Calculated properties

crystal  case  functional  remark  result
wurtzite AlN alloyed with Ca and Zr at 16.7% and 16.7% of the cation sites, respectively  (0001) layer, -1% biaxial strain, one quasi-random Al32Ca8Zr8N48 structure, lowest polarization-inversion path found with no constraint on the path, 48 formula units  HSE06 on r2SCAN+rVV10 geometries  not checked against measurements  switching barrier E_b 21.1 meV per formula unit
a single Sb adatom at a close-packed step of V(110)  -  RPBE  -  total-energy difference, adatom at the base of the step minus adatom on the terrace -0.641 eV